Computed values

Pd4Zr3As4 (I-42m, #121); PBEsol; formation energy -0.7 eV per atom
Pd5DyGe2 (Immm, #71); PET-OMat-S (machine-learned potential); formation energy -0.7 eV per atom
RuBa2N2 (I4/mmm, #139); PET-OMat-S (machine-learned potential); formation energy -0.4 eV per atom
BiSnAu2 (R-3m, #166); PBEsol; formation energy -0.1 eV per atom
Ag7Cu (I4/mmm, #139); SevenNet-0 (machine-learned potential) (remark: doubtful); formation energy 0.0 eV per atom
NiCoHf2Si2Ge2 (P1, #1), P1 site ordering, fraction of unlike pairs = 50%; HSE06 (remark: doubtful: it includes the strain energy of another functional's geometry); formation energy -0.4 eV per atom
AuI (Cmcm, #63); rev-vdW-DF2; formation energy -0.2 eV per atom [measured: AuI (P42/ncm): formation enthalpy = 0.2 kcal/mol (298 K)]
Sn2PdBa (Cmcm, #63); OFR2; formation energy -0.7 eV per atom
In3AlP2Sb2 (Cm); PBEsol; formation energy -0.1 eV per atom
Cr2MoC (Cmcm, #63); r²SCAN; formation energy 0.1 eV per atom
MoSrNO2 (P4/mmm, #123); HSE06 (remark: doubtful: it includes the strain energy of another functional's geometry); formation energy -1.8 eV per atom
famatinite-type In3GaAs4 (I-42m); LDA; formation energy -0.2 eV per atom
Bi6FeO12 (R-3, #148); r²SCAN; formation energy -1.2 eV per atom
TiRhCoSn (R3m); r²SCAN (remark: doubtful: it includes the strain energy of another functional's geometry); formation energy -0.6 eV per atom
Re2SnS5Te (P3m1, #156); LDA (remark: doubtful: it includes the strain energy of another functional's geometry); formation energy -0.2 eV per atom
Al4CuNi2 (R-3m, #166); vdW-DF (remark: doubtful: it includes the strain energy of another functional's geometry); formation energy -0.5 eV per atom